Simulation summary

A Pt dopant on a Ni site (Pt(Ni)) in nickel diphosphide [Pnnm] (substituted fraction x = 1/8) was studied in r2SCAN, where its density of states within about 0.4 eV of the Fermi level equals 0.194 states/eV per atom. A Pb dopant on a Ga site (Pb(Ga)) in Zr4GaGe7 [C2] (substituted fraction x = 1/4) was studied in r2SCAN, where its density of states within about 0.4 eV of the Fermi level equals 0.223 states/eV per atom. Within r²SCAN+SOC, neutral Zr on the Sn site (Zr(Sn)) in Zr6MnSn2 [P-62m] (supercell size: 27 atoms) is found to have a density of states within about 0.4 eV of the Fermi level of 1.020 states/eV per atom. A neutral vacancy on the Y sublattice (V(Y)) (site 2 of 3) in Y5TeSe5 [P-1] (supercell size: 33 atoms) was studied in HSE06, where its density of states within about 0.4 eV of the Fermi level equals 0.263 states/eV per atom. TaMo3S7Te [P3m1] was studied in r²SCAN+D3(BJ), where its density of states within about 0.4 eV of the Fermi level equals 0.214 states/eV per atom. A Ga dopant on an Al site (Ga(Al)) in HfTi3Al2 [P-3m1] (substituted fraction x = 1/12) was studied in PBEsol, where its density of states within about 0.4 eV of the Fermi level equals 0.998 states/eV per atom. WTiMo2Te8 [P-6m2] was studied in OFR2, where its density of states within about 0.4 eV of the Fermi level equals 0.269 states/eV per atom. LaY3LuP5 [Cm] was studied in PBEsol, where its density of states within about 0.4 eV of the Fermi level equals 0.142 states/eV per atom. Neutral Zn on the Bi site (Zn(Bi)) (site 1 of 2) in Sr8ZnBi5 [I-4] (supercell size: 28 atoms) was studied in PBEsol, where its density of states within about 0.4 eV of the Fermi level equals 0.599 states/eV per atom. Within HSE06, Sr2ScPt4Zn3 [P-4m2] is found to have a density of states within about 0.4 eV of the Fermi level of 0.346 states/eV per atom. Within r2SCAN, Pt2AuCu5 [I4/mmm] is found to have a density of states within about 0.4 eV of the Fermi level of 0.386 states/eV per atom. A neutral interstitial C atom (C(i)) in VCr3 [Cmcm] (supercell size: 32 atoms) was studied in LDA, where its density of states within about 0.4 eV of the Fermi level equals 0.666 states/eV per atom. A neutral F vacancy in NiO2F [C2221] (32-atom cell) was studied in PBEsol, where its density of states within about 0.4 eV of the Fermi level equals 0.476 states/eV per atom, its spin polarisation near the Fermi level equals -7.88 %, its net spin moment of the cell equals 3.998 μB and its largest spin moment on one atom equals 0.870 μB. Within PBEsol, a neutral P-on-Cu antisite in Sr2CoCuP2 [P-6m2] (24-atom cell) is found to have a density of states within about 0.4 eV of the Fermi level of 0.602 states/eV per atom, a spin polarisation near the Fermi level of -19.88 % and a largest spin moment on one atom of 0.697 μB. Within SG4, a neutral vacancy on the Ti sublattice (V(Ti)) in Zr3TiAs4 [P3m1] (supercell size: 32 atoms) is found to have a density of states within about 0.4 eV of the Fermi level of 0.419 states/eV per atom. A Ni dopant on a Cu site (Ni(Cu)) in V3Cu2 [I4/mmm] (substituted fraction x = 1/10) was studied in PBEsol, where its density of states within about 0.4 eV of the Fermi level equals 0.794 states/eV per atom. Within r²SCAN+SOC, neutral Ca on the Sn site (Ca(Sn)) in Ca3Sn [P63/mmc] (supercell size: 24 atoms) is found to have a density of states within about 0.4 eV of the Fermi level of 0.643 states/eV per atom. Bi substituting for Sn (site 2 of 2) in TaSn4Se10 [P-3m1] (1 in 12) was studied in rev-vdW-DF2, where its density of states within about 0.4 eV of the Fermi level equals 0.252 states/eV per atom. Within BEEF-vdW, Sn substituting for Al (site 2 of 3) in La2Au3AgAl4 [C222] (1 in 12) is found to have a density of states within about 0.4 eV of the Fermi level of 0.543 states/eV per atom. Within HSE06, a S dopant on a Se site (S(Se)) (4-fold site) in Rh4InSe8 [I-4m2] (substituted fraction x = 1/16) is found to have a density of states within about 0.4 eV of the Fermi level of 0.452 states/eV per atom. A neutral interstitial He atom (He(i)) in HfTi2N4 [Cmcm] (supercell size: 42 atoms) was studied in BEEF-vdW, where its density of states within about 0.4 eV of the Fermi level equals 0.095 states/eV per atom. Zr3PdNiCuAl3 [P-6] was studied in HISS+SOC, where its density of states within about 0.4 eV of the Fermi level equals 0.430 states/eV per atom. HfIn2 [I41/amd] was studied in r²SCAN+SOC, where its density of states within about 0.4 eV of the Fermi level equals 0.351 states/eV per atom. Cr2FeAl [F-43m] was studied in BLYP (remark: doubtful), where its density of states within about 0.4 eV of the Fermi level equals 0.922 states/eV per atom, its spin polarisation near the Fermi level equals -53.20 % and its largest spin moment on one atom equals 1.147 μB.